DFT results

At the HISS level, W on In's site with added H near the interface of amorphous Al2O3 on bixbyite In2O3(001) (0.9 Å into the bixbyite In2O3 from interface 1) (remark: one site in one model; shallow levels aren't counted; the passivant doesn't stay bonded at the defect; its depth differs with its charge) shows a thermodynamically stable charge state q at EF = Ev of bixbyite In2O3 of 4 e and an energetically favoured charge state with the Fermi level at the CB edge of bixbyite-phase In2O3 of 3 e.